We ran MACE-MPA-0 (machine-learned potential) on Ti3Se4Te2 (space group P-3m1) (remark: doubtful: it includes the strain energy of another functional's geometry) and found that its enthalpy of formation is -0.93 eV per atom.